Computed values

When regular Si-Si bond + Cl, near the SiO₂/Si₀.₇₅Ge₀.₂₅(001) interface (Si₀.₇₅Ge₀.₂₅ strained to Si) (d_int = 1.6 Å (in Si₀.₇₅Ge₀.₂₅, from interface #1)) is calculated with HSE06 (remark: one site in one model; the passivant doesn't stay bonded at the defect; its depth differs with its charge; not checked against measurements), the binding energy relative to an isolated Cl atom with the Fermi level at the conduction band minimum of Si₀.₇₅Ge₀.₂₅ (positive = bound) is 1.94 eV.
We ran HSE06 on r²SCAN geometries on a Ga atom (bonded to 5 O; 3.60 Å from the defect) at an O vacancy (charge 0; the missing O was bonded to 2 In and 1 Zn; nearest metals In at 2.0 Å, Zn at 2.3 Å, In at 2.6 Å, Zn at 2.6 Å and In at 3.0 Å) in In-Ga-Zn oxide (amorphous, 2:1:3 metal atomic ratio) (remark: such values missed their lab check; a learned potential made the glass; it may ionize in a larger cell) and found that its ⁷¹Ga quadrupolar coupling constant C_Q is -12.7 MHz.
When the reaction C2H2* → 2 CH* on Al/Cu-terminated η2-CuAl(001) (axes b < c < a) is calculated with harmonic transition-state theory on rev-vdW-DF2 (remark: this method missed its lab check on barriers), the log10(kf/s⁻¹) at 200 °C is -8.9, the log10(kf/s⁻¹) at 300 °C is -5.1, the log10(kf/s⁻¹) at 400 °C is -2.4, the log10(k_rev/s⁻¹) at 300 °C, per site at unit coverages is -2.8 and the log10 of the reactive uptake coefficient per gas-surface collision at T = 300 °C is -4.1.
When the gas-phase reaction Hf(MeCp)2(CH3)2 + Si(NH2)4 → Hf(MeCp)(CH3)2(NH2) + Si(NH2)3(cyclo[C(CH3)CHCHCHCH]) (second reactant: a molecular model of an amino group; surface modeled: silicon nitride) is calculated with ωB97M-V//ωB97X-D3(BJ) (remark: not checked against measurements; another of the model's groups binds in the highest saddle, which may lie too low), the enthalpy barrier at 298 K with respect to the free reactants on the singlet potential energy surface is 174.2 kJ mol⁻¹.
When the gas-phase protolysis Ru(OH)F4 + H2O → Ru(OH)2F3 + HF is calculated with PW6B95-D3(BJ)//ωB97X-D3(BJ) (remark: the same calculation in ωB97M-V missed its lab check on transition metals' reaction enthalpies), the reaction enthalpy ΔHr (298 K) is -27.2 kJ mol⁻¹.
We ran r2SCAN on an In atom (bonded to 6 O; 3.69 Å from the defect) at an O vacancy holding one H (charge +1; as H on metal; the missing O was bonded to 1 In, 1 Ga and 2 Zn; nearest metals Ga at 1.8 Å, Zn at 2.2 Å, In at 2.5 Å, Zn at 2.9 Å and Ga at 3.2 Å) in In-Ga-Zn oxide (amorphous, 1:1:2 metal atomic ratio) (remark: such values missed their lab check, which had only other elements; a learned potential made the glass) and found that its nuclear quadrupole interaction constant C_Q(¹¹⁵In) is -169 MHz and its quadrupolar asymmetry parameter ηQ is 0.64.
We ran r2SCAN on Hf-site Ta complexed with Hf-site Ba in baddeleyite-type HfO₂ (M_tot = 0 μ_B at q = +1, M_tot = 1 μ_B at q = 0) (remark: one charge is never the lowest (negative U); from an extrapolated curve; such values missed their lab check) and found that its Franck–Condon energy EFC in final charge state +1, from the ground-state geometry of initial charge state 0 is 4.01 eV and its SHR in charge state +1, from the geometry of charge state 0 is 97.
When the reaction Ni(CH2CHCH2)2* → Ni(CH2CHCH2)* + CH2CHCH2* on Ni-terminated δ-Ni2Si(100) (axes b < a < c) precovered with 6.7 CH3 per nm² (in-plane cell area 1.05 nm²) is calculated with rev-vdW-DF2 (remark: the layer rearranges into a higher form than its reference, and a lower one may exist; DFT didn't follow the whole path), the TS Ni···C distance (bond cleavage) is 3.00 Å, the magnitude of the imaginary frequency at the transition state in the rigid-slab approximation is 34 cm-1, the net Bader charge of the adsorbate at the transition state is 0.12 e and the zero-point vibrational energy correction to the forward reaction barrier is 0.02 eV.
We ran PBE0-D3(BJ)/SMD//B3LYP-D4 on the wet-etch step in which aqueous F⁻ breaks the Si-Cl bond of Si(SiH₃)₃-Cl (a model cluster for silicon previously etched with a halogen) (A-type (associative) path, +1 explicit H2O, 1 M etchant) (remark: this method missed its lab check; no saddle was found, so a constrained structure stands in for it; with so few waters the separated reactants lie too high, so the etchant seems too reactive) and found that its relative Gibbs energy of TS1 (Si-F formation, 25 °C, separated reactants taken as zero) is 28.1 kJ mol⁻¹ and its Gibbs energy of the Si–Cl cleavage transition state (TS2) at 25 °C measured from the reactants at infinite separation is -53.2 kJ mol⁻¹.
We ran r2SCAN on Pt on Zr's site in amorphous Ru50Zr50 (mean over sites) (remark: this method missed its lab check; a learned potential made the glass; some hops end in hardly any well; only 1 site gave a value; sites were chosen for an easy hop of the host's atom) and found that its vacancy-hop activation energy relative to Zr self-diffusion (migration barrier difference minus binding energy) is 0.07 eV.
We ran HSE06 on a silicon dangling bond back-bonded to three N atoms with an F atom added, near the interface of Si₃N₄ on the polar faces of GaN (depth 5.1 Å in a-Si₃N₄ from interface 2 with the N face (0001̄) of GaN) (remark: one site in one model; the site was built around H, so may be tight; a lower structure may be missing; not checked against measurements) and found that its F binding energy at fixed charge state q = 0 (free-atom reference, positive = bound) is 6.49 eV, its F binding energy Eb (free-atom reference, EF at the GaN VBM, positive = bound) is 4.89 eV, its F removal energy referenced to the free atom at EF = (Ec + Ev)/2 of GaN (positive if bound) is 6.49 eV and its binding energy relative to an isolated F atom with the Fermi level at the conduction band minimum of GaN (positive = bound) is 6.19 eV.
When an O atom (bonded to 2 In and 2 Zn; 3.06 Å from the defect) at interstitial H (charge -1; as H on metal; nearest metals Zn at 1.6 Å, Zn at 2.2 Å, Zn at 2.7 Å, In at 2.8 Å and Zn at 3.0 Å) in amorphous oxide of In and Zn in the atomic ratio 2:1 is calculated with r2SCAN (remark: not checked against measurements; a learned potential made the glass; usually not the lowest form at this charge; includes a lasting rearrangement of the glass; without the cell's charged background, about 0.2 eV higher per unit of positive charge; with the core hole its sign may differ), the initial-state O 1s core-level binding energy shift relative to the O average in the defect-free film is 0.33 eV and the initial-state O 1s core-level binding energy shift relative to the same atom in the defect-free structure is 0.07 eV.
We ran RPBE//rev-vdW-DF2 on the reaction Si2H6* → 2 SiH3* on Ir(111) precovered with 2.5 Me-amd per nm² (1.61 nm² cell, Me-amd: N,N'-dimethylacetamidinate) (remark: not checked against measurements; it may split as it lands; a bond is so stretched that an adsorbate may be little more than its pieces) and found that its reaction energy E_rxn, non-interacting separate adsorbates is -3.05 eV.
We ran PBEsol on rescaled r²SCAN geometries on Bᵢ diffusion in hexagonal Ti₅Si₃ (P6₃/mcm) (remark: not checked against measurements) and found that its classical migration barrier in the [001] direction (no zero-point correction) is 2.86 eV and its activation energy for migration parallel to [001] including r2SCAN zero-point energy is 2.83 eV.
When Si-site Ir in β-Si₃N₄ (P6₃/m) (charge 0, spin 1/2, about Cs symmetry, nucleus: N with 2 Si at 1.69 to 1.71 Å and 1 Ir at 1.97 Å, 1.97 Å from the atom with the most spin, mean of 2 alike) is calculated with HSE06, the p-orbital spin population in the atom's PAW sphere is 0.051 electrons.
We ran DD-RSH-CAM on Sb-site B in cubic Al₄Sb₃As (P4̄3m) (alloy with ordered site occupancies) (remark: not converged with the cell's size) and found that its spectral width of the emission at T = 300 K (e⁻ capture, initial q = -1) is 0.30 eV.
We ran r2SCAN on oxygen vacancy (V_O) close to the interface between amorphous Al₂O₃ and amorphous SiO₂ (6.1 Å into the amorphous SiO2 from interface 1, total charge 0, reaction: among the atoms of Si-Si + a free H atom, a step that forms Si-H) (remark: one path at one site in one model; a more direct path may be much lower; may include a change elsewhere in the stack; not checked against measurements) and found that its activation energy of the reverse reaction is 3.45 eV.
When B1-phase GaN with Be occupying 4.17% and Ti occupying 4.17% of cation sites (fully relaxed, single Ga₄₄Be₂Ti₂N₄₈ SQS) is calculated with r2SCAN (remark: not checked against measurements), the a-axis length is 4.219 Å.
When AlH3(N(CH3)3) adsorbed on Mo(110) precovered with 2.3 (Cp) per nm² (in-plane cell area 1.75 nm²) is calculated with r²SCAN+rVV10//rev-vdW-DF2 (remark: the same calculation in rev-vdW-DF2 missed its lab check on clean surfaces; it may split as it lands), the chemisorption or physisorption energy (negative if bound) is -3.65 eV.
When interstitial H in amorphous In-Mg oxide (In:Mg = 5:1) (145-atom sample no. 1) is calculated with HSE06 (remark: a learned potential made the glass; not checked against measurements; the RPA puts such levels lower in energy), the depth of the (+1/-1) level below the conduction band edge with each charge state at its most stable site and only the hydride counted at -1 is -1.21 eV and the E_CBM − ε(+1/-1), each charge state in its own ground-state site is -0.97 eV.
We ran PBEsol on HSE06 geometries on Si-site Ni in sinoite (Si₂N₂O) (charge -2, spin 1, about C1 symmetry, nucleus: N with 2 Si at 1.64 to 1.65 Å and 1 Ni at 1.93 Å, 1.93 Å from the atom with the most spin) and found that its ¹⁴N isotropic hyperfine coupling constant is 2.49 MHz, its ¹⁴N dipolar HFCC A_dip (A∥ = A_iso + 2A_dip) is 1.75 MHz and its net unpaired spin inside the atomic Voronoi polyhedron is 0.071 electrons.
We ran r2SCAN on Ga interstitial in a-Ru₇₂B₂₈ (seeded in the largest open-volume sites and relaxed, site-averaged) (remark: a learned potential made the glass) and found that its Bader charge of Ga at its equilibrium site is 0.48 e, its V_Bader(Ga) at the energy minimum is 11.0 Å3, its magnetic moment of Ga at its equilibrium site is 0 Bohr magnetons and its nearest-neighbour distance from Ga at its equilibrium position is 2.35 Å.
We ran r²SCAN ΔSCF on r²SCAN+rVV10 geometries on a Co atom (in C11H10Co2O5; bonded to 4 C, and to 3 Al of the surface) of the adsorbed product of the step CCTBA → CO* + C11H10Co2O5* (CCTBA dissociates at its Co-C bond) on pristine Al(111) (adsorbed at a surface density of 0.91 × 10¹⁴ per cm²) (remark: its lab check passed, but had no case like this; its calibration, in a metal, may not carry over; the product may have lower forms; less sure for a transition metal in a compound) and found that its Co 2p3/2 core-level binding energy relative to EF (calibrated against one experimental peak) is 779.73 eV.
When Zr-site Y complexed with Hf-site Ta in HfZrO₄ (Pc) (polar orthorhombic phase, Hf and Zr in alternate (001) planes, charge +1, spin 1/2, about C1 symmetry, nucleus: O with 2 Hf at 2.11 to 2.16 Å, 1 Y at 2.38 Å and 1 O at 2.39 Å, with the most spin) is calculated with HSE06 (remark: a lower, rearranged state exists), the Fermi contact hyperfine coupling a_iso of ¹⁷O is -50.4 MHz, the ¹⁷O anisotropic hfi parameter (A∥ − a)/2 is -104 MHz, the electric quadrupole interaction constant eQV_zz/h of O-17 is -11.4 MHz, the electric field gradient asymmetry parameter is 0.14, the net unpaired spin inside the atomic Voronoi polyhedron is 0.670 electrons and the PAW-sphere s spin population of the atom is 0.011 electrons.
We ran r²SCAN+rVV10//rev-vdW-DF2 on solid Ga(C13H25N2)(C4H9)2 (C13H25N2 has SMILES CC(=CC(C)=NC(C)(C)C)[N-]C(C)(C)C, C4H9 has SMILES [CH2-]C(C)C) (molecular crystal, SG P21/c, 4 f.u./primitive cell, hypothetical packing modeled on the Al analog) (remark: the same calculation in rev-vdW-DF2 missed its lab check on differences between like compounds) and found that its static sublimation energy without vibrational contributions is 138.9 kJ mol⁻¹ and its estimated sublimation enthalpy ΔH_sub at 298 K (static ΔE_sub − 2RT) is 133.9 kJ mol⁻¹.
When the reaction Ge2H6(g) + Cl* → GeH3* + GeH3Cl(g) (exchange with a surface group; the two bonds swap partners) at a surface Sn atom next to Ge on Cl-covered Ge(001)-2×1 (A = 2.56 nm² per surface cell) is calculated with ωB97M-V//r²SCAN+rVV10 (remark: not checked against measurements), the pre-reaction adsorption energy, negative when bound is -0.46 eV.
We ran RPBE//rev-vdW-DF2 on SiH₂Cl₂(a) → SiHCl₂(a) + H(a) on Si-terminated Mo₃Si(110) predosed to a coverage of 14.8 F atoms/nm² (in-plane cell area 1.35 nm²) (remark: the layer has a lower arrangement that the search missed; the surface itself rearranges; counts from the reactant's rearranged layer; may include a further rebuilding of the surface) and found that its ETS − E(gas-phase reactant) is 2.53 eV.
When monoclinic (P21/c) HfO2 with V on 12.5% of the cation sites and N on 6.25% of the anion sites (stress-free, one quasi-random Hf28V4O60N4 cell) is calculated with HSE06, the average clamped static dielectric constant is 18.9, the lowest principal static κ at fixed strain is 16.8, the intermediate principal component of the static permittivity tensor (clamped) is 19.5 and the largest principal static εr at constant strain is 20.6.
When H interstitial near the interface of SiO₂ and Si₀.₅Ge₀.₅(001) strained to Si (depth 4.0 Å in Si₀.₅Ge₀.₅ (interface 2), 2-fold Si coordination for q = +1, 1-fold for q = -1) is calculated with HSE06 (remark: one site in one model), the net magnetic moment (spin only) in charge state -1 is 0.00 Bohr magnetons, the d(H–Si), shortest bond of the H atom, q = -1 is 1.588 Å and the IAO charge of the H atom, charge state -1 is -0.21 e.
When the entrance complex for the Ir(PF₃)₄ + HCl abstraction channel of the gas-phase Cl + IrH(PF₃)₄ reaction (2S+1 = 2) is calculated with ωB97X-D3(BJ), the Ir–H distance (bond broken in the reaction) is 1.62 Å, the Mayer bond order of the reaction's scissile Ir–H bond is 0.70, the Cl–H distance (bond formed in the reaction) is 3.48 Å and the Mayer bond order (MBO) of the Cl–H bond created during the reaction is 0.00.
When an intermediate of the gas-phase ligand exchange Ru(acac)3 + BH3 → RuH(acac)2 + BH2OC(CH3)(CHC(CH3)(O)) (doublet, with both the old and the new bonds; acac: acetylacetonate) is calculated with r²SCAN-D4//ωB97X-D3(BJ) (remark: not checked against measurements), the enthalpy at 298 K with respect to the infinitely separated reactants is -76.1 kJ mol⁻¹.
When the formation of SiH₂N(CH₃)₂* and H* from SiH₃N(CH₃)₂* on the Ni/Si-terminated NiSi(111) slab with Ni preadsorbed at an areal density of 7.8 nm⁻² (in-plane cell area 1.16 nm²) is calculated with rev-vdW-DF2 (remark: this method missed its lab check on clean surfaces' barriers; an adsorbed state may be short-lived; it may split as it lands), the ETS − EIS, with the adsorbed reactant as initial state is 0.02 eV.